At the r2SCAN meta-GGA level, cubic pyrochlore Cd<sub>2</sub>Nb<sub>2</sub>O<sub>7</sub> shows a G-modulus of 86 GPa and a Young's modulus of 221 GPa.
According to r2SCAN meta-GGA, an Al<sub>4</sub>Bi<sub>2</sub>O<sub>9</sub>(001) slab (Pbam, orthorhombic) has an E<sub>surf</sub> of 0.9 J m⁻².
According to r2SCAN meta-GGA, O<sub>6</sub>Sr<sub>3</sub>Zr<sub>2</sub> (Cmc2<sub>1</sub>, orthorhombic) has a ΔE<sub>f</sub> of -3.2 eV/atom.
At the r2SCAN+rVV10 level, the (501) surface of CuMg3AlTe5 (C222) shows an E<sub>surf</sub> of 0.5 J m⁻².
According to r2SCAN meta-GGA, Cu9Al (Pmmn) has a magnetic moment per atom of 0.0 μ_B/atom.
At the r2SCAN meta-GGA level, CoMn<sub>5</sub>V<sub>4</sub> (C2/m, monoclinic) shows a density ρ of 6.92 g/cc, a decomposition energy (negative if stable) of 7 meV per atom, an atomization energy per atom of 4.17 eV/atom and a N(E<sub>F</sub>) of 0.50 per eV per atom.
According to the study of a defect in DD-RSH-CAM (with r2SCAN's lattice and size correction), a H interstitial (H<sub>i</sub>) in orthorhombic Mo<sub>3</sub>O<sub>12</sub>Sc<sub>2</sub> has a donor ionisation energy E<sub>C</sub> − E<sub>D</sub> calculated with DD-RSH-CAM of 2.52 eV, a defect acceptor level above the VBM (DD-RSH-CAM) of 7.38 eV, a distance of the deepest charge transition level from the closer band edge, calculated with DD-RSH-CAM of 2.52 eV and a formation energy of interstitial H⁺ with the Fermi level at the valence band maximum (DD-RSH-CAM, H<sub>2</sub> gas reference) of -4.15 eV.
According to r2SCAN+rVV10, GeIrK (P4/nmm, tetragonal) has a magnetic moment per atom of 0.0 μ_B/atom.
At the r2SCAN meta-GGA level, CoCuO<sub>2</sub> (C2/m, monoclinic) shows a ΔE<sub>f</sub> of -0.9 eV/atom.
According to G₀W₀@r2SCAN (with r2SCAN's spin-orbit coupling added), GeAs2O7 (P-1) has a calculated minimum direct band gap (G0W0+SOC) of 6.03 eV and a calculated difference between the direct and fundamental band gaps (G0W0+SOC) of 0.08 eV.
At the derived from HSE06, and from the study of self-trapping (r2SCAN, with the carrier's self-interaction removed), with any spin-orbit correction level, BeF<sub>4</sub>Hg (I4<sub>1</sub>/amd, tetragonal) shows a calculated band gap (including any spin-orbit correction) minus the self-trapped hole level depth of 1.38 eV.
According to HSE06 hybrid DFT, Cs<sub>2</sub>P<sub>2</sub>Si (Ibam, orthorhombic) has a calculated minimum vertical gap between the valence and conduction bands of 2.41 eV and a calculated E<sub>g</sub>^SOC of 2.01 eV.
According to DFT (PBEsol), Bi<sub>2</sub>Pd<sub>2</sub>Sr (I4/mmm, tetragonal) has a volume of 26 Å3/atom.
According to r2SCAN, against HSE06's band edges, a H interstitial (H<sub>i</sub>) in NbO<sub>8</sub>ScSi<sub>2</sub> (I-4m2, tetragonal) has a donor energy level below the bottom of the conduction band of 0.88 eV, a deepest defect level measured from the nearest band edge of 0.88 eV and a H⁺ interstitial formation energy at the top of the valence band (chemical potential from H<sub>2</sub> gas) of -1.92 eV.
According to r2SCAN meta-GGA, Ga<sub>2</sub>GeNb<sub>2</sub>Si (Pmma, orthorhombic) has a calculated bandgap energy of 0.0 eV.
At the HSE06 hybrid DFT level, chalcopyrite GeMgP<sub>2</sub> shows a magnetic moment per atom of 0.0 μ_B/atom.
At the r2SCAN meta-GGA level, MnPd<sub>12</sub>Zr<sub>3</sub> (P4/mmm, tetragonal) (remark: the magnetic order is undecided) shows a magnetic moment per atom of 0.0 μ_B/atom.
According to r2SCAN+rVV10, CsGe<sub>3</sub>Ni<sub>3</sub> (P-3m1, trigonal) (treated as non-magnetic) has a volume of 20 Å3/atom.
At the HSE06 with spin-orbit coupling where it matters, at 300 K level, Al<sub>2</sub>SrTe<sub>4</sub> (P4/nbm, tetragonal) (carriers: holes) shows a hole density-of-states effective mass (HSE06) of 0.77 m0.
At the r2SCAN+rVV10 level, GaInS<sub>3</sub> (R3m, rhombohedral) shows a density ρ of 4.23 g/cc, a decomposition energy (negative if stable) of 22 meV per atom and an atomization energy per atom of 3.76 eV/atom.
At the G0W0 with the Bethe-Salpeter equation (from r2SCAN) level, O<sub>7</sub>Pb<sub>2</sub>Rb<sub>2</sub>Ti<sub>2</sub> (P-3m1, trigonal) shows a lowest direct excitonic transition energy from G₀W₀ and the Bethe–Salpeter equation of 4.56 eV and a calculated exciton binding energy included in the optical gap of 0.76 eV.
At the r2SCAN meta-GGA level, C<sub>4</sub>Tl<sub>4</sub>Zr<sub>5</sub> (P-3m1, trigonal) shows a volume of 19 Å3/atom.
According to r2SCANh, MoO<sub>6</sub>Te (P2<sub>1</sub>/c, monoclinic) has a volume of 12 Å3/atom.
At the r2SCAN meta-GGA level, ScMn6Ge6 (P6/mmm) shows a ΔE<sub>f</sub> of -0.3 eV/atom.